[PBEsol] V3Se4 [P-1, #2], +2.25% strain along [100], no Poisson relaxation: magnetic moment = 0.00 Bohr magnetons per atom
[MS0] FeZr2Hf4As2 [Amm2, #38] (remark: doubtful: it includes the strain energy of another functional's geometry): ΔEf = -0.63 eV per atom